The (0001) surface of Ir3Al4 [R-3m] (20.2 Å film) was studied in DFT-HSE06, where its calculated bandgap energy equals 0.0 eV. BeZnS2 (100) [Pna2_1] (9.3 Å thin film) was studied in HISS, where its calculated bandgap energy equals 4.9 eV. Within DFT-PBEsol, Ga2AlTe4 [I-42m] is found to have a calculated bandgap energy of 0.0 eV. Within TM, Ag2Sn2SiGeSe8 [C2] is found to have a calculated bandgap energy of 0.0 eV.